Compound & Space group & System & Method & Remark & Result \\
\hline
NbPb$_2$ScO$_6$ & Amm2, no. 38 & - & GGA-PBEsol & doubtful & minimum first-shell coordination distance d$_{min}$ of Pb 2.390 Å \\
Pb3ZrTi2O9 & Pm & - & GGA-PBEsol & - & minimum first-shell coordination distance d$_{min}$ of Pb 2.432 Å; largest Pb–ligand distance in the first coordination shell 2.910 Å \\
Pb2Sn2SeSTe2 & Pm & - & GGA-PBE & - & minimum first-shell coordination distance d$_{min}$ of Pb 2.900 Å; largest Pb–ligand distance in the first coordination shell 3.427 Å \\
SnTi$_2$Pb$_3$O$_9$ & Cm, no. 8 & - & r2SCAN meta-GGA & - & minimum first-shell coordination distance d$_{min}$ of Pb 2.454 Å; largest Pb–ligand distance in the first coordination shell 2.859 Å \\
PbS2O5 & P21/c & - & GGA-PBEsol & - & minimum first-shell coordination distance d$_{min}$ of Pb 2.491 Å; largest Pb–ligand distance in the first coordination shell 3.194 Å \\
Pb2SeSO6 & Pm & - & GGA-PBEsol & - & minimum first-shell coordination distance d$_{min}$ of Pb 2.525 Å; largest Pb–ligand distance in the first coordination shell 3.002 Å \\
SnPbSTe & R3m & at 3 GPa & rev-vdW-DF2 & doubtful & minimum first-shell coordination distance d$_{min}$ of Pb 2.949 Å \\
Pb$_6$SSe$_2$Te$_3$ & C2, no. 5 & - & GGA-PBE & - & minimum first-shell coordination distance d$_{min}$ of Pb 2.919 Å; largest Pb–ligand distance in the first coordination shell 3.412 Å \\